{"compound": "Rh2PdSi", "space_group": "#123", "method": "r2SCAN meta-GGA", "electronic density of states at the Fermi level N(E_F) [per eV per atom]": 0.72}
{"compound": "Sr2Pd3PtSb4", "space_group": "#115", "method": "r2SCAN meta-GGA", "electronic density of states at the Fermi level N(E_F) [per eV per atom]": 0.41}
{"compound": "Zr6Ni16Al7", "space_group": "#225", "method": "r2SCAN meta-GGA", "electronic density of states at the Fermi level N(E_F) [per eV per atom]": 0.71}
{"compound": "LaNi2B2", "space_group": "#15", "method": "r2SCAN meta-GGA", "electronic density of states at the Fermi level N(E_F) [per eV per atom]": 0.47}
{"compound": "Ba8PdAu2In", "space_group": "#10", "method": "r2SCAN meta-GGA", "electronic density of states at the Fermi level N(E_F) [per eV per atom]": 0.97}
{"compound": "Y2Au3ZnAl4", "space_group": "#115", "method": "r2SCAN meta-GGA", "electronic density of states at the Fermi level N(E_F) [per eV per atom]": 0.38}
{"compound": "LaInGe2", "space_group": "#123", "method": "r2SCAN meta-GGA", "electronic density of states at the Fermi level N(E_F) [per eV per atom]": 0.44}
{"compound": "La8Co2Ru", "space_group": "#12", "method": "r2SCAN meta-GGA", "electronic density of states at the Fermi level N(E_F) [per eV per atom]": 0.83}